Calculated properties

1. CdZn3Se3Te [P3m1]: r2SCAN lowest Γ-point phonon frequency excluding acoustic modes (imaginary reported as negative) 27.72 cm⁻¹
2. ordered Sc₀.₂In₀.₆Al₀.₂N [R3m], +2% [11̄00] uniaxial strain: PBEsol lowest Γ-point phonon frequency excluding acoustic modes (imaginary reported as negative) 52.98 cm⁻¹
3. ordered Sn₀.₂₅Si₀.₁₂₅Ge₀.₆₂₅ [Cm]: PBEsol volume per atom 25.1 Å3/atom
4. ordered In₀.₅Al₁.₅O₃ [Cm]: HSE06 avg. distance from Al to its 4 NNs 1.826 Å
5. In₅GaSe₃S₃ [P3m1], +2.25% biaxial (0001) strain at constant perpendicular cell length: r²SCAN+rVV10 computed band gap 0.63 eV
6. ordered Ga₀.₂₅Al₀.₇₅As₀.₂₅P₀.₅Sb₀.₂₅ [Amm2]: LAK (remark: doubtful: the cell isn't fully relaxed) formation energy -0.48 eV/atom
7. CsAg5Bi2 [P3m1]: r2SCAN volumetric mass density 7.884 g/cm³, average distance from each atom to its closest neighbor 2.961 Å, a-axis lattice constant 4.821 Å, lattice parameter c 11.41 Å, avg. 1NN shell distance (Ag site) 3.044 Å
8. BeGeN₂ [I4̄2d], (100) biaxial strain, ε = +1.6%: PET-MAD-S 1.6 (machine-learned potential) E_strained − E_unstrained 5.192 meV/atom, average in-plane normal stress (+ tensile, − compressive) 5.479 GPa
9. Ta3TiN2 [P3m1]: PBEsol ρ(300 K) 19.3 uOhm cm
10. sodium actinium yttrium telluride (Na₂AcYTe₄) [P2/m]: PBEsol harmonic mean of the directional hole effective masses 0.382 m_0, Hill shear modulus 16.90 GPa, Young's modulus (Voigt–Reuss–Hill average) 42.51 GPa, highest zone-center phonon frequency of the computed cell 167.9 cm⁻¹, Poisson's ratio (Voigt–Reuss–Hill average) 0.258, polycrystalline longitudinal elastic wave velocity vl 3.083 km s⁻¹
11. Ag2CdSiS4 [Pmn21]: PET-OMat-S (machine-learned potential) incompressibility 54 GPa
12. BeO (beryllium monoxide) [Pm3̄n], at a pressure of 15 GPa: HSE06+BSE Eb (lowest direct exciton) 0.736 eV, excitation energy of the lowest-lying bright excitonic state 6.565 eV, BSE refractive index at 589 nm 1.658; vs observed: BeO (P63mc) at ambient pressure: refractive index 1.724 (at 589 nm); BeO (wurtzite, P63mc) at ambient pressure: exciton binding energy 175 meV